First-principles data

crystal & symmetry & functional & bulk elastic modulus [GPa] \\
\hline
Pt3Tl & P63/mmc & r2SCAN & 191 \\
Hf7ZrO16 & P-1 & r2SCAN & 204 \\
BaSc$_{24}$S$_{25}$ & I4/m & r2SCAN & 101 \\
Ta5WCrC5 & I4mm & r2SCAN & 321 \\
Ti$_{3}$Co$_{4}$Be$_{7}$Si & Fm$\bar{3}$m & r2SCAN & 172 \\
CdIn$_{4}$P$_{4}$S & R3m & r²SCAN+rVV10 & 69 \\
Na$_{4}$Al$_{3}$HSi$_{3}$O$_{12}$ & P$\bar{4}$3n & r2SCAN & 47 \\
Sc$_{2}$ZrS$_{4}$ & I4/mmm & r2SCAN & 97 \\